Computed values

Task: estimate the PBEsol result for a neutral vacant Ga site (VGa) in In₂GaN₃ (#20) (24 atoms per supercell, pure elements as reference).
Answer: defect formation energy 7.7 eV

Q: What does r2SCAN give for TaNi₅ (#12)?
A: The calculated band gap is 0.0 eV.

Task: estimate the PET-OMat-S (machine-learned potential) result for Pt substituting for Ge in Fe3Ge (Fm-3m) (1 in 8).
Answer: substitution energy 0.5 eV

Task: estimate the PBEsol result for La₄RuAu(010) surface (#15) (12.7 Å thick film).
Answer: density of states within about 0.2 eV of the Fermi level 1.168 states/eV per atom

Q: What does PBEsol give for a Bi substitutional on Si (BiSi) (next to 6 Ni, 1 Ru and 6 Si) in RuNi₃Si₄ (#146) (1 out of 16)?
A: The substitution energy is 3.5 eV.

Task: estimate the LDA result for a C substitutional on As (CAs) (site 2 of 2) in InGa₂P₂As (#156) (1 out of 6) (remark: doubtful: it includes the strain energy of another functional's geometry).
Answer: substitution energy 2.9 eV

Task: estimate the r2SCAN result for Ta substituting for Nb (site 2 of 2) in Ti2Si3Nb2C7 (Cm) (1 in 6).
Answer: lattice constant a 5.602 Å, lattice constant b 3.234 Å, lattice constant c 19.03 Å, mean distance from the doped site to its 4 nearest neighbours 2.073 Å and change in volume per atom -0.045 %

Q: What does r²SCAN+rVV10 give for W₂Se₃Te (#6)?
A: The density of states within about 0.2 eV of the Fermi level is 0.128 states/eV per atom.

Q: What does GAM give for Zr₄TiZn(101) surface (#123) (12.0 Å thick film)?
A: The density of states within about 0.2 eV of the Fermi level is 1.443 states/eV per atom.

Q: What does HISS give for CaMg₂S₃(010) surface (#71) (13.5 Å thick film)?
A: The electron affinity is 1.5 eV.

Task: estimate the optPBE-vdW result for a neutral vacant Mo site (VMo) in MoPd₂ (#139) (27-atom host supercell).
Answer: density of states within about 0.4 eV of the Fermi level 0.822 states/eV per atom

Q: What does LDA give for In2Si2O7 (C2/m) (remark: doubtful: it includes the strain energy of another functional's geometry)?
A: The energy of formation is -2.5 eV per atom.

Q: What does r²SCAN+rVV10 give for a neutral vacant Ga site (VGa) (site 1 of 6) in Ga₆PAs₄Sb (#8) (36 atoms per supercell, pure elements as reference)?
A: The defect formation energy is 2.7 eV.

Task: estimate the r²SCAN+D4 result for a neutral As vacancy (site 4 of 4) in InGa4NAs4 (R3m) (40-atom cell, from the pure elements) (remark: doubtful: it includes the strain energy of another functional's geometry).
Answer: defect formation energy 3.4 eV

Q: What does PBEsol give for CmPd₃(111) surface (#221) (7.1 Å thick film) (remark: not the ground state)?
A: The surface energy is 1.5 J/m².

Task: estimate the PBEsol result for AuAg₂In (#139).
Answer: lowest optical phonon at the zone centre (negative if imaginary) 77.07 cm⁻¹